Calculated properties

Formula & Space group & System & Functional & Remark & Result \\
\hline
amorphous In-Zn oxide (In:Zn = 1:5) & - & O atom (bonded to 1 In and 3 Zn at 1.97 to 2.18 Å) (the higher in coupling of 2 such), defect-free, quenched sample 3 & r²SCAN with semicore states & such values missed their lab check; a learned potential made the glass & C_Q(¹⁷O) 1.65 MHz \\
non-crystalline Ga$_2$O$_3$ & - & O atom (neighbours Ga at 1.78 Å (which has 4 O), Ga at 1.81 Å (4 O); 3.04 Å from the defect) at an O vacancy with one H 2.5 Å away (charge -1; as H on metal; the missing O was bonded to 3 Ga; the metals nearest to the vacant site are Ga at 1.1 Å, Ga at 1.6 Å, Ga at 2.5 Å, Ga at 3.1 Å and Ga at 3.4 Å) & r²SCAN & not checked against measurements; a learned potential made the glass; metals trap two of the electrons; without the cell's charged background, about 0.2 eV higher per unit of positive charge; with the core hole its sign may differ & O 1s binding energy shift without final-state effects, relative to the O average in the defect-free film -0.77 eV; defect-induced initial-state shift in the O 1s binding energy of the same atom -0.80 eV \\
α-cristobalite SiO$_2$(101) with a single-silanol density of 4.9 nm⁻² & - & band of the O-H stretch of OH bonded to Mg and Si (one mode per cell) at the reacting site after the step Mg-O-H* + HfCl4 → Mg-O-HfCl3* + HCl (earlier: MgCp2 binds at O-H and loses Cp as CpH, then H2O replaces the grafted group's Cp with OH, releasing CpH), 1.6 nm² surface cell & GGA-PBEsol & the product may have lower forms & mean length of the bonds involved in the stretch 0.979 Å \\
platinum & Fm$\bar{3}$m, cubic & unsupported 1.13-nm-thick nanosheet with (111) faces, made, slab of 5 atomic layers, ordered H adlayer (7.5 atoms/nm²) on the top surface, 300 K, transport along [10$\bar{1}$] & r²SCAN on rescaled PBEsol geometries & not checked against measurements & ballistic conductance per unit width at E − E$_F$ = -0.2 eV 23.8 G₀/nm; ballistic conductance per unit width at E − E$_F$ = -0.1 eV 25.3 G₀/nm; ballistic conductance per unit width at E − E$_F$ = +0.1 eV 19.4 G₀/nm; ballistic conductance per unit width at E − E$_F$ = +0.2 eV 16.9 G₀/nm \\
initially clean rutile SnO$_2$(110) slab after H adsorption to 4.7 H per nm² & - & reaction 1/2 H2(g) → H(surface), 1.29 nm² supercell & HSE06//r²SCAN+rVV10 & not checked against measurements; a rebuilt layer, which a real surface needn't reach; electrons probably enter the slab's conduction band, so it's sensitive to the cell and method; its electronic state is in doubt; sensitive to the slab's thickness & mean energy of reaction for building up this coverage from zero -0.83 eV; mean energy of reaction for raising the coverage from 3.1 per nm² to this value -0.60 eV \\
Ga-Zn-O in the amorphous phase (Ga:Zn at. ratio 1:1) & - & Ga atom (bonded to 4 O; 1.83 Å from the defect) at an O vacancy (charge +2; the missing O was bonded to 3 Ga; nearest metals Ga at 1.8 Å, Ga at 1.8 Å, Ga at 2.3 Å, Zn at 3.3 Å and Zn at 3.4 Å) & r²SCAN & not checked against measurements; a learned potential made the glass; includes a lasting rearrangement of the glass; without the cell's charged background, about 0.2 eV higher per unit of positive charge; with the core hole its sign may differ & Ga 1s binding energy shift without final-state effects, relative to the Ga average in the defect-free film 0.20 eV; defect-induced initial-state shift in the Ga 1s binding energy of the same atom 0.12 eV \\
thermal ALD of Ni onto the Ni(111) surface, Ni(CH2CHCH2)Cp pulse then HCOOH pulse & - & doses: 10 Pa for 2 s then 100 Pa for 10 s, with 5 s purges & a mean-field microkinetic model on rev-vdW-DF2 (worse than guessing on published processes) & this model missed its lab check; may miss an oxide, with no Hubbard U; the model has no sink for the precursor's carbon, so any that stays limits growth; no sign that the precursor is stable; rests on which adsorbates are assumed to crowd each other; the precursor may go on decomposing, so the real window may end far lower; the film may be impure & ALD window upper limit (scan range 50–400 °C) 400 °C \\
amorphous In-Ga-Zn-O (In:Ga:Zn = 3:1:1) & - & O atom (bonded to 3 In; 2.52 Å from the defect) at an O vacancy with one H 2.8 Å away (charge -1; as H on metal; the missing O was bonded to 3 In and 1 Ga; the metals nearest to the vacant site are Ga at 1.4 Å, In at 2.0 Å, In at 2.5 Å, In at 3.6 Å and Ga at 3.9 Å) & r²SCAN & such values missed their lab check; a learned potential made the glass; metals trap two of the electrons, and in HSE06 such forms are almost never as stable as charge +1 & C_Q(¹⁷O) 4.59 MHz; quadrupolar asymmetry parameter η$_Q$ 0.66 \\
a free-standing (001) film of 6 cation layers cut from antipolar orthorhombic (Pbca) Hf0.5Zr0.5O2 & - & indexed on a 10.0 × 5.2 × 5.1 Å cell, Hf and Zr in alternate planes, with 2 × (O replaced by NH) on each face per 53 Å² cell & r²SCAN+rVV10 & not checked against measurements & average bond length of nitrogen bonded to 4 cations within the film 2.10 Å; mean Bader charge on N with 4 cation neighbors, film interior -1.61 e \\
zirconium disilicide & Cmcm, orthorhombic & Cd solute, chemical-potential range limited by precipitation of the pure elements or by vacancies forming spontaneously, without other compounds as competing phases & r²SCAN & not checked against measurements & activation energy for interstitial diffusion at equilibrium under Zr-rich conditions, referenced to the most stable site 4.94 eV; activation energy for interstitial diffusion at equilibrium under Si-rich conditions, referenced to the most stable site 4.15 eV \\
Si-N bond breaking by H$_2$F$_3$⁻ (aqueous, SiO_xN_y cluster model Si(OSiH$_3$)$_2$(NH$_2$)-NHSiH$_3$) & - & 3 additional explicit H₂O, etchant at 1 mol L⁻¹, associative reaction path & ωB97M-V/C-PCM//B3LYP-D4 & this method missed its lab check & fourth transition-state free energy with respect to infinitely separated reactants (silicon–nitrogen bond cleavage, 25 °C) -20.0 kJ mol⁻¹; G(product complex) − G(separated reactants) at 25 °C -91.0 kJ mol⁻¹ \\
protolytic elimination of CH$_4$ from Ga(CH$_3$)$_2$F + HF to form Ga(CH$_3$)F$_2$ in the gas phase & - & - & transition-state theory with Eckart tunneling on ωB97M-V//ωB97X-D3(BJ) & this method missed its lab check on rates & log10(k$_∞$/cm³ molecule⁻¹ s⁻¹) at 100 °C -17.2; log10(k$_∞$/cm³ molecule⁻¹ s⁻¹) at 200 °C -16.4; log10(k$_∞$/cm³ molecule⁻¹ s⁻¹) at 300 °C -15.8; log10(k$_∞$/cm³ molecule⁻¹ s⁻¹) at 400 °C -15.3 \\
hexagonal boron nitride & - & (Be$_{\mathrm{B}}$ + O$_{\mathrm{N}}$) complex, at the measured lattice, charge 0, atom: Be with 2 N at 1.53 Å and 1 O at 1.58 Å, part of the defect & r²SCAN ΔSCF & such values missed their lab check, which had only other elements; functionals differ on Be's initial-state shifts & initial-state contribution to the Be 1s core-level shift relative to substitutional Be on the B site in charge state -1 2.34 eV; final-state screening term in ΔE$_B$(Be 1s) relative to Be_B(q = -1) 0.14 eV \\
gaseous Co(PF3)2 & - & name: bis(trifluorophosphine)cobalt & ωB97M-V//ωB97X-D3(BJ) & a ground state's spin is unsure; spin-contaminated & cobalt 4s content of the orbital containing the added electron in the relaxed negative ion 8 % \\
TiN(001)/a-Ta$_2$O$_5$/TiN(001) stack with 5.2 excess O nm⁻² and an interstitial N & - & 0.8 Å from the outermost electrode layer at interface 1, areal density 8.6×10¹³ cm⁻² & HSE06 & one site in one model & Bader charge transfer from defect to electrode, in electrons gained by the electrode -0.89; atoms-in-molecules (AIM) net charge on the nitrogen atom -0.91 e \\
Ti-site co-substituted CaTiO$_3$ perovskite (1 Zn + 2 Ta, 8-f.u. cell) & - & minimum-energy configuration among those sampled, fully optimized, P1 symmetry, a ≤ b ≤ c in pseudocubic notation & LDA & the same calculation in r2SCAN+rVV10 missed its lab check; the cell is polar, so this may be a frozen ferroelectric's response & soft-mode frequency along the a axis 60 1/cm; b-axis soft-mode frequency 60 1/cm; c-axis soft-mode frequency 178 1/cm; fractional soft-mode contribution to ε$_{ion}$ along a 0.19; proportion of the ionic dielectric response along b arising from the soft phonon 0.43; Δε$_{soft}$/ε$_{ion}$ along c 0.16 \\
low-density a-InGaZnO$_4$ (ρ = 5.53 g/cm³) & - & Ga atom (with a share of the trapped electrons; neighbours O at 1.87, 1.91 and 1.92 Å; nearest metal Zn at 2.49 Å; 1.89 Å from the defect) at an O vacancy holding one H (charge -1; as H on metal; the missing O was bonded to 1 Ga and 2 Zn; nearest metals Zn at 1.2 Å, Zn at 1.8 Å, Ga at 1.9 Å, Zn at 3.3 Å and Ga at 3.8 Å) & LAK ΔSCF on r²SCAN geometries & not checked against measurements; a learned potential made the glass; it may ionize in a larger cell; metals trap two of the electrons, and in HSE06 such forms are almost never as stable as charge +1; without the cell's charged background, about 0.2 eV higher per unit of positive charge & Ga 2p XPS binding energy shift vs. the mean over Ga atoms in the defect-free film -1.25 eV \\
α-quartz germanium(IV) oxide & P3$_1$21, trigonal & (P$_{\mathrm{Ge}}$ + Y$_{\mathrm{Ge}}$) complex, charge +1, spin 1/2, about C1 symmetry, nucleus: Ge with 4 O at 1.73 to 1.81 Å, 1.81 Å from the atom with the most spin & r²SCAN on HSE06 geometries & a lower, rearranged state exists & ⁷³Ge quadrupolar coupling constant -18.2 MHz; ∫(ρ↑ − ρ↓) dV over the atom's Voronoi cell -0.010 electrons \\
Al_Si near the Si$_3$N$_4$/Al$_{0.25}$Ga$_{0.75}$N polar-face interfaces & - & 2.6 Å into the amorphous Si3N4 from interface 1, the metal face, (0001), of Al0.25Ga0.75N against Si3N4, at a site bonded to 4 N, Fermi level at the VBM of Al0.25Ga0.75N, against fcc Al and Si & HISS & one site in one model; the defect moves or rebonds away from this site; not converged with the cell's size; a hybrid's energy for a metal is a doubtful reference; not checked against measurements & formation energy for a defect charge of +2 -1.48 eV; formation energy for a defect charge of +1 -0.15 eV \\
amorphous In-Ga-Zn-O (In:Ga:Zn = 2:1:3) & - & Ga atom (bonded to 4 O; 3.58 Å from the defect) at an O vacancy holding two H (charge 0; as two H on metals; the missing O was bonded to 1 Ga and 3 Zn; nearest metals Zn at 1.9 Å, Zn at 2.0 Å, Zn at 2.5 Å, Ga at 3.2 Å and Zn at 3.3 Å) & r²SCAN & such values missed their lab check; a learned potential made the glass & NQCC C_Q for Ga-71 14.3 MHz; quadrupolar asymmetry parameter η$_Q$ 0.35 \\
wurtzite AlN with Ca on 2.08% of the cation sites and O on 2.08% of the anion sites & - & stress-free, one quasi-random Al47CaN47O cell, uniform polarization reversal through the layered hexagonal structure & r²SCAN+rVV10 & - & mean anion displacement relative to the cations 1.171 Å; effective anion charge averaged over the switching path -2.95 e \\
bare Ir(111) surface & - & ordered monolayer of the alkyne C20H38 (R-C≡CH → RCC* + ½ H2, R = octadecyl), 4.49 molecules per square nanometre, with 2 in the computational cell & BEEF-vdW on rev-vdW-DF2 geometries & this kind of calculation missed its lab check; such changes were mostly too negative & overlayer-induced change in work function ΔW -2.07 eV \\
alpha-gallium mononitride & - & (Fe$_{\mathrm{Ga}}$ + Mg$_{\mathrm{Ga}}$) complex, charge state -1, total spin 5/2, point group approx. Cs & r²SCAN on HSE06 geometries & - & total spin-up minus spin-down population of the Fe atoms 3.98 electrons; total spin-up minus spin-down population of the Ga atoms 0.12 electrons; total spin-up minus spin-down population of the Mg atoms 0.01 electrons; total spin-up minus spin-down population of the N atoms 0.89 electrons \\
anatase (titanium(IV) oxide) & - & (Y$_{\mathrm{Ti}}$ + H$_{\mathrm{i}}$) complex, charge +1, spin 1/2, about Cs symmetry, nucleus: O with 2 Ti at 2.13 Å and 1 Y at 2.34 Å, with the most spin & r²SCAN on HSE06 geometries & a lower, rearranged state exists & ¹⁷O nuclear quadrupole coupling e²Qq/h -13.7 MHz; ∫(ρ↑ − ρ↓) dV over the atom's Voronoi cell 0.843 electrons \\